Relaxed structures from a DFT study of interstitial O near the interface of monoclinic HfO2(001) on amorphous SiO2

They can include metastable forms and reference structures, such as a clean host or a free molecule. Learned potentials proposed many of the starting structures, and made any amorphous part.

A periodic cell (Hf50O179Si39, charge +1, net moment 1 μB), relaxed in r2SCAN:
268
Lattice="11.4649 0 0 0.1224 11.5557 0 0 0 26.6217" pbc="T T T"
O 0.511 4.084 0.021
O 10.448 1.859 0.074
O 2.862 8.637 0.076
O 7.915 8.882 0.12
O 3.404 11.306 0.071
O 1.16 6.718 0.199
O 6.073 4.152 0.261
O 2.728 2.283 0.484
O 0.563 9.304 0.488
O 7.414 0.274 0.605
O 9.64 5.278 0.565
O 5.459 7.003 0.725
Hf 5.639 11.421 0.675
Hf 3.547 6.779 0.907
Hf 9.971 9.027 0.962
Hf 0.738 2.238 1.192
Hf 7.691 4.512 1.185
Hf 9.088 0.805 1.375
Hf 4.67 3.191 1.358
Hf 2.378 10.098 1.529
Hf 0.114 5.581 1.57
O 3.566 4.906 1.726
Hf 6.805 7.999 1.663
O 1.153 0.315 1.752
O 8.262 2.713 1.77
O 5.82 9.73 1.864
O 10.612 7.363 1.983
O 5.442 1.459 2.344
O 7.726 6.169 2.439
O 10.098 10.703 2.381
O 0.888 3.772 2.522
O 3.267 8.356 2.547
O 10.778 1.757 2.717
O 8.593 8.678 2.704
O 6.256 4.042 2.785
O 1.643 6.278 2.82
O 3.831 10.978 2.751
O 3.512 2.861 3.212
O 10.326 5.134 3.243
O 8.113 0.577 3.262
O 1.221 9.744 3.254
O 5.867 7.59 3.477
Hf 0.187 0.011 3.626
Hf 7.115 2.315 3.647
Hf 2.594 4.63 3.675
Hf 9.477 6.979 3.685
Hf 4.811 9.358 3.719
Hf 3.95 1.062 4.003
Hf 10.836 3.36 4.129
Hf 6.299 5.696 4.141
Hf 1.752 7.94 4.103
Hf 8.645 10.316 4.067
O 1.912 0.798 4.386
O 4.3 5.404 4.45
O 6.631 10.044 4.429
O 8.829 3.054 4.475
O 11.206 7.579 4.54
O 5.844 1.326 5.012
O 10.525 10.557 5.026
O 1.288 3.644 5.084
O 8.201 5.936 5.095
O 3.63 8.255 5.139
O 11.126 1.475 5.317
O 8.923 8.398 5.342
O 4.349 10.736 5.323
O 6.574 3.792 5.352
O 2.042 6.086 5.399
O 3.574 2.055 5.886
O 1.346 8.983 5.902
O 8.26 11.309 5.906
O 10.478 4.376 5.951
O 5.939 6.599 6.032
Hf 1.571 1.748 6.255
Hf 8.459 4.065 6.31
Hf 3.912 6.367 6.343
Hf 10.828 8.638 6.305
Hf 6.261 10.973 6.263
Hf 9.884 0.426 6.68
Hf 5.301 2.755 6.679
Hf 7.684 7.358 6.75
Hf 3.089 9.665 6.71
Hf 0.755 5.069 6.755
O 2.121 11.459 7.018
O 8.945 2.243 7.102
O 4.349 4.538 7.112
O 6.698 9.135 7.077
O 11.287 6.858 7.191
O 6.197 1.06 7.637
O 10.866 10.293 7.626
O 1.641 3.362 7.7
O 8.562 5.663 7.747
O 3.991 7.966 7.745
O 0.083 1.307 7.933
O 4.766 10.532 7.911
O 6.996 3.642 7.961
O 2.434 5.927 8.015
O 9.334 8.213 7.983
O 8.805 0.095 8.502
O 4.268 2.439 8.524
O 1.996 9.315 8.481
O 11.139 4.719 8.607
O 6.656 7.046 8.663
Hf 1.078 11.129 8.843
Hf 7.887 1.878 8.861
Hf 3.314 4.215 8.934
Hf 5.658 8.819 8.911
Hf 10.214 6.531 9.011
Hf 4.69 0.603 9.259
Hf 0.152 2.905 9.344
Hf 9.369 9.838 9.319
Hf 7.085 5.214 9.388
Hf 2.503 7.566 9.396
O 2.693 0.262 9.65
O 7.383 9.537 9.718
O 9.623 2.455 9.837
O 5.083 4.906 9.835
O 0.516 7.142 9.849
O 6.58 0.838 10.236
O 11.259 10.126 10.179
O 2.015 3.183 10.297
O 8.938 5.419 10.396
O 4.428 7.734 10.368
O 0.448 1.003 10.538
O 7.315 3.303 10.5
O 5.132 10.236 10.494
O 2.811 5.606 10.609
O 9.635 7.968 10.642
O 4.305 1.614 11.061
O 2.132 8.853 11.061
O 8.965 10.954 11.122
O 11.238 3.901 11.242
Hf 2.309 1.19 11.519
Hf 9.185 3.61 11.534
O 6.699 6.144 11.509
Hf 4.697 5.928 11.602
Hf 0.155 8.324 11.593
Hf 7.055 10.475 11.576
Hf 6.115 2.2 11.77
Hf 10.746 11.544 11.822
Hf 3.866 9.459 11.882
Hf 1.591 4.557 11.97
Hf 8.415 7.065 12.241
O 3.014 11.124 12.338
O 7.516 8.76 12.397
O 4.998 3.865 12.474
O 1.443 6.911 12.557
O 11.011 9.836 12.682
O 9.636 1.666 12.771
O 2.542 2.874 12.836
O 7.206 0.673 12.853
O 10.484 7.083 12.893
O 7.608 3.08 13.012
O 9.311 4.95 13.047
O 4.003 7.7 12.986
O 5.454 10.506 13.07
O 0.689 0.633 13.159
O 3.252 5.382 13.241
Si 3.999 3.102 13.539
O 4.811 1.61 13.591
Si 8.244 1.713 13.622
O 0.472 4.749 13.638
Si 10.638 5.638 13.609
Si 2.7 6.882 13.569
Si 5.044 0.055 14.222
O 1.601 9.777 14.268
O 8.293 6.956 14.423
Si 0.823 11.241 14.463
O 10.775 10.956 15.034
O 3.875 3.502 15.057
O 2.304 7.361 15.069
O 3.905 11.126 15.058
O 8.194 1.685 15.245
O 10.465 6.047 15.258
O 6.166 0.197 15.364
Si 1.663 8.774 15.557
O 1.477 0.346 15.749
O 9.038 9.062 15.842
Si 8.335 7.6 15.913
O 10.415 4.933 16.069
O 0.143 8.651 16.085
Si 10.44 9.797 16.123
Si 6.898 1.345 16.219
Si 2.911 11.12 16.315
O 5.974 2.677 16.432
Si 4.587 3.534 16.498
O 6.829 7.733 16.455
O 2.562 9.561 16.661
O 4.774 5.106 16.804
O 9.033 6.759 17.173
O 3.512 2.932 17.534
O 3.396 0.3 17.602
Si 10.233 5.782 17.571
O 10.422 10.514 17.553
O 7.252 0.73 17.67
O 4.641 7.638 17.737
O 0.183 6.49 17.821
Si 6.154 8.246 17.829
O 6.409 9.832 17.87
Si 4.289 6.07 18.014
O 2.711 5.905 18.297
Si 3.094 1.664 18.432
O 10.004 4.677 18.714
Si 7.106 11.039 18.703
O 1.532 1.709 18.828
Si 1.322 6.334 18.979
Si 10.164 10.639 19.132
O 6.765 7.647 19.222
O 5.172 5.561 19.272
O 8.552 10.67 19.36
O 10.786 0.412 19.663
O 4.045 1.69 19.719
O 1.491 7.744 19.707
O 10.861 9.378 19.882
O 6.021 11.346 19.857
Si 0.483 1.464 20.047
O 0.768 5.215 20.01
Si 10.844 4.386 20.116
Si 6.282 6.383 20.113
O 11.169 2.841 20.326
O 7.57 5.479 20.457
Si 0.826 8.952 20.526
O 1.913 10.161 20.509
Si 4.921 0.757 20.701
O 1.331 0.997 21.359
O 9.941 4.871 21.355
O 5.96 1.701 21.49
O 5.531 6.782 21.504
O 3.939 11.515 21.617
Si 2.334 11.216 21.684
Si 8.396 5.024 21.777
O 5.257 4.168 21.973
O 0.577 8.507 22.062
O 7.78 3.596 22.291
Si 6.275 2.98 22.404
Si 5.036 5.663 22.569
O 8.279 6.202 22.894
O 3.523 5.8 23.048
O 1.837 10.553 23.098
Si 0.787 9.327 23.438
O 6.002 2.441 23.91
O 5.937 5.775 23.913
O 10.828 9.852 23.967
Si 7.297 6.58 24.139
O 10.063 0.714 24.31
O 1.621 4.78 24.318
O 7.003 8.141 24.345
O 11.238 2.976 24.378
Si 3.16 5.182 24.515
O 8.282 10.351 24.461
O 3.47 1.395 24.561
O 1.319 8.338 24.592
O 10.586 5.456 24.757
Si 9.794 10.764 24.787
Si 4.731 2.412 24.881
O 4.032 3.858 24.883
Si 0.276 4.367 25.039
Si 11.049 1.612 25.177
Si 7.24 9.432 25.306
O 8.03 6.008 25.487
O 1.07 1.038 25.649
O 3.442 6.22 25.667
O 5.918 10.245 25.698
Si 9.626 6.194 25.82
Si 2.702 1.068 25.955
O 10.083 7.708 25.998
Si 1.363 8.198 26.191
O 5.145 1.821 26.355
O 9.947 10.778 26.408

A periodic cell (Hf50O179Si39, charge +1, net moment 1 μB), relaxed in r2SCAN:
268
Lattice="11.4649 0 0 0.1224 11.5557 0 0 0 26.6217" pbc="T T T"
O 0.511 4.077 0.032
O 10.46 1.839 0.08
O 2.864 8.638 0.074
O 7.915 8.857 0.109
O 3.417 11.31 0.078
O 1.163 6.721 0.2
O 6.088 4.155 0.278
O 2.744 2.285 0.491
O 0.567 9.3 0.493
O 7.425 0.259 0.602
O 9.633 5.28 0.551
O 5.453 7.004 0.728
Hf 5.651 11.408 0.658
Hf 3.541 6.777 0.909
Hf 9.97 9.02 0.956
Hf 0.746 2.233 1.199
Hf 7.704 4.503 1.202
Hf 9.092 0.798 1.379
Hf 4.675 3.187 1.361
Hf 2.376 10.093 1.531
Hf 0.11 5.58 1.57
O 3.568 4.904 1.736
Hf 6.798 7.999 1.662
O 1.155 0.31 1.76
O 8.266 2.701 1.783
O 5.813 9.731 1.869
O 10.608 7.358 1.99
O 5.437 1.451 2.348
O 7.719 6.168 2.444
O 10.096 10.698 2.382
O 0.882 3.769 2.529
O 3.257 8.349 2.552
O 10.779 1.752 2.723
O 8.586 8.676 2.706
O 6.258 4.033 2.8
O 1.632 6.27 2.833
O 3.816 10.967 2.771
O 3.505 2.854 3.215
O 10.308 5.124 3.236
O 8.108 0.569 3.267
O 1.213 9.736 3.259
O 5.858 7.585 3.48
Hf 0.181 0.003 3.63
Hf 7.105 2.303 3.658
Hf 2.589 4.622 3.681
Hf 9.466 6.973 3.686
Hf 4.8 9.351 3.728
Hf 3.939 1.056 4.008
Hf 10.826 3.357 4.133
Hf 6.286 5.692 4.147
Hf 1.741 7.935 4.111
Hf 8.633 10.31 4.071
O 1.9 0.793 4.396
O 6.62 10.04 4.44
O 8.819 3.046 4.489
O 4.288 5.397 4.464
O 11.194 7.567 4.553
O 5.83 1.32 5.021
O 10.513 10.552 5.031
O 1.276 3.639 5.093
O 8.187 5.932 5.101
O 3.614 8.25 5.147
O 11.113 1.472 5.326
O 8.909 8.393 5.348
O 4.336 10.726 5.339
O 6.561 3.786 5.371
O 2.032 6.078 5.422
O 3.557 2.049 5.892
O 1.331 8.977 5.916
O 8.247 11.307 5.915
O 10.466 4.382 5.957
O 5.924 6.595 6.039
Hf 1.557 1.74 6.266
Hf 8.444 4.063 6.32
Hf 10.813 8.637 6.308
Hf 6.245 10.97 6.273
Hf 3.899 6.358 6.363
Hf 9.867 0.433 6.685
Hf 5.277 2.752 6.694
Hf 3.075 9.655 6.724
Hf 0.748 5.054 6.764
Hf 7.667 7.354 6.756
O 2.096 11.448 7.028
O 8.932 2.25 7.125
O 4.319 4.532 7.132
O 6.683 9.132 7.09
O 11.294 6.859 7.212
O 6.176 1.057 7.649
O 10.844 10.296 7.627
O 1.616 3.353 7.713
O 8.541 5.658 7.755
O 3.967 7.959 7.753
O 0.057 1.308 7.947
O 4.748 10.524 7.924
O 6.969 3.633 7.985
O 9.325 8.209 7.99
O 2.408 5.917 8.059
O 8.792 0.106 8.515
O 4.231 2.428 8.53
O 1.979 9.304 8.516
O 11.115 4.708 8.627
O 6.625 7.035 8.661
Hf 7.87 1.889 8.889
Hf 5.628 8.809 8.919
Hf 1.054 11.124 8.855
Hf 3.269 4.197 8.966
Hf 10.215 6.52 8.994
Hf 4.678 0.599 9.268
Hf 9.356 9.856 9.312
Hf 0.108 2.892 9.373
Hf 7.034 5.207 9.399
Hf 2.453 7.558 9.433
O 2.676 0.255 9.653
O 7.373 9.504 9.727
O 5.03 4.892 9.845
O 9.579 2.487 9.882
O 0.484 7.104 9.926
O 6.571 0.835 10.246
O 11.232 10.122 10.183
O 1.953 3.204 10.328
O 8.911 5.448 10.406
O 4.375 7.725 10.377
O 0.424 0.995 10.529
O 7.291 3.318 10.545
O 5.119 10.218 10.503
O 9.643 7.955 10.639
O 2.762 5.577 10.687
O 4.294 1.616 11.059
O 2.075 8.796 11.141
O 8.948 10.933 11.13
O 11.196 3.846 11.325
O 6.644 6.146 11.447
Hf 2.29 1.194 11.512
Hf 9.149 3.647 11.615
Hf 4.651 5.904 11.624
Hf 7.046 10.423 11.596
Hf 0.108 8.258 11.706
Hf 6.106 2.172 11.79
Hf 10.731 11.537 11.816
Hf 3.837 9.452 11.892
Hf 8.43 7.044 12.039
Hf 1.509 4.582 12.061
O 3.009 11.127 12.335
O 7.502 8.706 12.404
O 4.996 3.845 12.503
O 1.384 6.832 12.663
O 11.012 9.846 12.694
O 9.629 1.663 12.788
O 2.544 2.864 12.809
O 7.202 0.635 12.866
O 3.975 7.701 13.001
O 0.695 0.66 13.123
O 7.595 3.04 13.053
O 9.051 5.11 13.057
O 10.336 7.173 13.091
O 5.449 10.473 13.072
O 3.256 5.386 13.298
Si 3.985 3.064 13.541
O 4.78 1.563 13.594
Si 8.237 1.667 13.642
O 11.442 5.001 13.552
Si 2.696 6.883 13.621
Si 5.033 0.012 14.234
O 0.909 4.372 14.241
Si 9.884 5.967 14.195
O 1.588 9.808 14.268
Si 0.848 11.293 14.444
O 8.522 6.86 14.68
O 10.798 11.054 15.03
O 3.824 3.446 15.06
O 2.292 7.403 15.102
O 3.927 10.994 15.069
O 8.199 1.647 15.263
O 6.145 0.205 15.376
Si 1.596 8.801 15.558
O 1.545 0.421 15.687
O 10.347 5.386 15.663
O 8.953 9.239 15.784
Si 8.403 7.731 16.046
O 11.504 8.665 15.977
Si 10.404 9.879 16.082
Si 6.882 1.356 16.224
Si 2.912 11.122 16.305
O 5.977 2.705 16.391
Si 4.582 3.548 16.476
O 6.876 7.747 16.508
O 4.767 5.133 16.715
O 2.431 9.608 16.699
Si 10.37 5.868 17.228
O 9.25 7.042 17.257
O 10.441 10.522 17.543
O 3.451 0.323 17.552
O 3.54 2.963 17.552
O 0.364 6.471 17.562
O 7.21 0.774 17.691
O 4.637 7.673 17.669
Si 6.132 8.299 17.832
O 6.37 9.886 17.834
Si 4.314 6.096 17.941
O 2.767 5.921 18.29
Si 3.113 1.667 18.405
O 10.105 4.733 18.381
Si 7.075 11.064 18.702
O 1.543 1.655 18.756
Si 1.337 6.373 18.849
Si 10.143 10.651 19.118
O 5.215 5.582 19.177
O 6.705 7.74 19.252
O 8.528 10.677 19.324
O 10.753 0.434 19.633
O 1.442 7.791 19.591
O 4.041 1.689 19.708
Si 10.815 4.433 19.848
O 0.73 5.28 19.871
O 10.822 9.403 19.899
O 5.999 11.334 19.873
Si 0.462 1.491 19.961
O 11.162 2.892 20.107
Si 6.251 6.423 20.078
O 7.526 5.51 20.396
Si 0.806 8.959 20.486
O 1.879 10.185 20.475
Si 4.897 0.756 20.704
O 9.893 4.869 21.103
O 1.29 1.041 21.3
O 5.94 1.69 21.497
O 5.47 6.78 21.462
Si 2.28 11.252 21.646
O 3.891 11.536 21.608
Si 8.4 5.024 21.665
O 5.244 4.159 21.949
O 0.607 8.491 22.028
O 7.78 3.603 22.21
Si 6.281 2.986 22.377
Si 5.03 5.656 22.541
O 8.323 6.184 22.814
O 3.53 5.788 23.059
O 1.776 10.59 23.062
Si 0.774 9.324 23.404
O 6.032 2.463 23.899
O 5.975 5.779 23.853
O 10.799 9.814 23.931
Si 7.345 6.572 24.064
O 10.092 0.691 24.306
O 1.652 4.73 24.335
O 7.048 8.133 24.297
O 11.23 2.97 24.39
Si 3.181 5.169 24.524
O 8.277 10.363 24.464
O 3.497 1.404 24.566
O 1.323 8.364 24.582
O 10.629 5.465 24.755
Si 9.799 10.745 24.775
Si 4.766 2.415 24.879
O 4.075 3.864 24.906
Si 0.292 4.354 25.045
Si 11.062 1.599 25.18
Si 7.249 9.409 25.288
O 8.065 5.999 25.415
O 1.09 1.045 25.655
O 3.443 6.219 25.67
O 5.923 10.213 25.693
Si 9.64 6.192 25.799
Si 2.723 1.074 25.956
O 10.098 7.705 25.997
Si 1.365 8.202 26.18
O 5.174 1.819 26.354
O 9.955 10.757 26.397

A periodic cell (Hf50O179Si39, charge +1, net moment 1 μB), relaxed in r2SCAN:
268
Lattice="11.4649 0 0 0.1224 11.5557 0 0 0 26.6217" pbc="T T T"
O 0.52 4.075 0.035
O 10.471 1.839 0.08
O 2.869 8.637 0.073
O 7.926 8.857 0.112
O 3.427 11.307 0.085
O 1.187 6.708 0.231
O 6.092 4.157 0.282
O 2.752 2.282 0.501
O 0.575 9.289 0.498
O 7.437 0.257 0.613
O 9.635 5.279 0.551
O 5.468 6.998 0.735
Hf 5.663 11.408 0.656
Hf 3.555 6.775 0.908
Hf 9.979 9.017 0.961
Hf 0.756 2.232 1.2
Hf 7.709 4.503 1.205
Hf 9.108 0.797 1.381
Hf 4.682 3.189 1.37
Hf 2.384 10.09 1.534
Hf 0.114 5.574 1.578
O 3.57 4.906 1.741
Hf 6.808 8.002 1.665
O 1.161 0.305 1.762
O 8.272 2.7 1.783
O 5.813 9.728 1.867
O 10.614 7.355 1.996
O 5.446 1.451 2.356
O 7.728 6.168 2.449
O 10.108 10.696 2.391
O 0.89 3.767 2.533
O 3.264 8.345 2.557
O 10.787 1.752 2.723
O 8.595 8.677 2.711
O 6.265 4.035 2.802
O 3.822 10.966 2.779
O 1.628 6.269 2.853
O 3.517 2.857 3.225
O 10.315 5.126 3.245
O 8.126 0.573 3.275
O 1.228 9.737 3.275
O 5.871 7.59 3.488
Hf 0.19 0.003 3.633
Hf 7.118 2.303 3.656
Hf 2.594 4.625 3.687
Hf 9.475 6.976 3.691
Hf 4.808 9.353 3.731
Hf 3.951 1.057 4.01
Hf 10.834 3.356 4.135
Hf 6.297 5.694 4.148
Hf 1.749 7.933 4.123
Hf 8.645 10.311 4.076
O 1.911 0.798 4.398
O 6.627 10.054 4.433
O 8.827 3.055 4.487
O 4.297 5.406 4.463
O 11.202 7.577 4.562
O 5.843 1.321 5.024
O 10.527 10.552 5.042
O 1.283 3.64 5.095
O 8.196 5.936 5.104
O 3.627 8.253 5.157
O 11.123 1.475 5.322
O 4.343 10.725 5.347
O 6.57 3.789 5.367
O 2.041 6.081 5.425
O 8.915 8.396 5.354
O 3.573 2.045 5.903
O 8.258 11.297 5.924
O 10.474 4.383 5.962
O 5.936 6.587 6.049
O 1.348 8.962 5.954
Hf 1.568 1.747 6.261
Hf 8.452 4.074 6.321
Hf 10.82 8.637 6.322
Hf 6.256 10.973 6.274
Hf 3.911 6.365 6.356
Hf 9.879 0.435 6.686
Hf 5.301 2.753 6.689
Hf 3.093 9.663 6.738
Hf 0.744 5.069 6.768
Hf 7.677 7.359 6.76
O 2.102 11.444 7.031
O 8.939 2.254 7.109
O 4.336 4.535 7.126
O 6.66 9.12 7.07
O 11.288 6.864 7.223
O 6.193 1.06 7.647
O 10.865 10.296 7.647
O 1.633 3.366 7.705
O 8.548 5.671 7.758
O 3.978 7.958 7.769
O 0.075 1.315 7.932
O 4.756 10.537 7.929
O 6.987 3.648 7.981
O 2.423 5.926 8.043
O 9.325 8.222 7.995
O 8.824 0.125 8.509
O 4.269 2.444 8.537
O 11.143 4.73 8.64
O 2.02 9.322 8.585
O 6.647 7.06 8.694
Hf 7.891 1.899 8.881
Hf 3.304 4.202 8.944
Hf 5.648 8.825 8.922
Hf 1.063 11.142 8.857
Hf 10.209 6.542 9.038
Hf 4.689 0.614 9.269
Hf 9.362 9.86 9.316
Hf 0.136 2.901 9.352
Hf 7.073 5.222 9.412
Hf 2.468 7.523 9.418
O 2.689 0.279 9.644
O 7.366 9.632 9.647
O 9.612 2.475 9.859
O 5.05 4.914 9.865
O 0.489 7.155 9.918
O 6.569 0.877 10.245
O 11.255 10.134 10.214
O 2.024 3.145 10.288
O 8.938 5.423 10.386
O 4.38 7.748 10.419
O 0.442 1.001 10.518
O 7.307 3.326 10.526
O 5.126 10.249 10.503
O 2.761 5.603 10.646
O 9.607 7.998 10.663
O 4.305 1.614 11.089
O 8.959 11 11.105
O 2.089 8.819 11.163
O 11.256 3.82 11.288
Hf 2.303 1.184 11.512
O 6.674 6.108 11.521
Hf 7.052 10.538 11.545
Hf 9.196 3.671 11.578
Hf 4.682 5.935 11.636
Hf 11.467 8.409 11.652
Hf 10.594 0.072 11.832
Hf 6.111 2.245 11.789
Hf 3.957 9.468 11.947
Hf 1.599 4.498 11.976
O 7.396 8.779 12.244
Hf 8.356 7.094 12.294
O 2.995 11.084 12.297
O 4.945 3.862 12.538
O 1.524 7.33 12.601
O 10.931 9.944 12.735
O 9.624 1.71 12.803
O 7.194 0.727 12.859
O 2.518 2.86 12.87
O 7.6 3.133 13.039
O 9.365 5.027 13.034
O 0.721 0.714 13.112
O 10.441 7.211 13.055
O 4.1 7.735 13.079
O 5.459 10.529 13.083
O 3.179 5.484 13.228
O 0.551 5.133 13.503
O 4.754 1.569 13.644
Si 8.229 1.761 13.65
Si 3.973 3.049 13.592
Si 2.748 6.995 13.643
Si 10.579 5.754 13.833
Si 5.048 0.031 14.281
O 8.103 7.112 14.28
O 1.585 9.896 14.279
Si 0.87 11.385 14.464
O 3.817 3.506 15.088
O 2.287 7.473 15.118
O 3.966 10.971 15.125
O 10.838 11.168 15.079
O 8.194 1.721 15.266
O 6.183 0.229 15.389
O 10.418 5.544 15.416
Si 1.554 8.87 15.548
O 8.898 9.383 15.469
O 1.617 0.526 15.664
Si 8.226 7.895 15.67
O 11.453 8.705 15.911
Si 10.334 9.914 15.991
Si 6.9 1.392 16.245
Si 2.912 11.163 16.329
O 5.965 2.721 16.406
O 6.772 7.914 16.357
Si 4.583 3.58 16.51
O 2.353 9.675 16.719
O 4.768 5.163 16.75
O 9.169 7.245 16.837
Si 10.22 6.039 16.935
O 10.282 10.43 17.504
O 3.434 0.348 17.595
O 3.561 2.982 17.597
O 0.188 6.402 17.559
O 7.233 0.788 17.7
O 4.613 7.696 17.677
Si 6.129 8.307 17.779
Si 4.239 6.131 17.948
O 6.387 9.891 17.888
O 9.412 5.04 17.991
O 2.664 5.948 18.178
Si 3.119 1.695 18.457
O 10.187 3.908 18.511
Si 7.098 11.082 18.722
O 1.553 1.724 18.83
Si 1.218 6.286 18.796
O 6.738 7.643 19.145
Si 10.137 10.647 19.09
O 5.073 5.612 19.232
O 8.539 10.723 19.383
O 10.806 0.428 19.532
O 1.308 7.674 19.588
O 4.03 1.681 19.772
O 0.697 5.152 19.818
O 10.833 9.426 19.896
O 6.025 11.363 19.885
Si 0.519 1.405 20.045
Si 10.859 4.218 20.01
Si 6.224 6.398 20.047
O 7.471 5.447 20.383
O 11.295 2.771 20.525
Si 0.775 8.878 20.49
O 1.958 10 20.493
Si 4.908 0.735 20.737
O 9.877 4.861 21.111
O 1.344 0.833 21.321
O 5.502 6.796 21.46
O 5.921 1.676 21.556
Si 8.372 5.009 21.65
O 3.952 11.423 21.614
Si 2.359 11.073 21.655
O 5.252 4.165 21.965
O 0.539 8.429 22.036
O 7.782 3.588 22.223
Si 6.279 2.987 22.401
Si 5.042 5.673 22.535
O 8.305 6.185 22.786
O 3.539 5.801 23.055
O 1.863 10.434 23.08
Si 0.779 9.242 23.413
O 6.05 2.486 23.933
O 5.972 5.796 23.86
O 10.839 9.811 23.959
Si 7.352 6.577 24.05
O 10.113 0.687 24.308
O 1.662 4.742 24.337
O 7.066 8.14 24.293
O 11.248 2.97 24.391
Si 3.192 5.18 24.521
O 8.305 10.359 24.469
O 3.512 1.405 24.576
O 1.3 8.27 24.593
O 10.641 5.464 24.758
Si 9.826 10.742 24.783
Si 4.774 2.425 24.895
O 4.073 3.87 24.916
Si 0.305 4.355 25.047
Si 11.077 1.6 25.18
Si 7.268 9.411 25.286
O 8.078 6.001 25.397
O 1.103 1.044 25.659
O 3.457 6.228 25.669
O 5.944 10.22 25.691
Si 9.648 6.189 25.798
Si 2.736 1.073 25.963
O 10.11 7.699 26.008
Si 1.37 8.181 26.194
O 5.179 1.822 26.369
O 9.971 10.759 26.408
